Calculated properties

WSi15C16 in I-43m, No. 217 by r2SCAN meta-GGA -> bulk modulus 223 GPa
rock-salt RuH, (111) facet by r2SCAN meta-GGA -> work function 5.17 eV
Zr48Si15Bi in P1 by r2SCAN meta-GGA -> bulk modulus 116 GPa
Bi3InS6 in P2_1/m, No. 11, neutral Va_{In}, under indium-rich conditions by r²SCAN+rVV10 -> formation energy 4.27 eV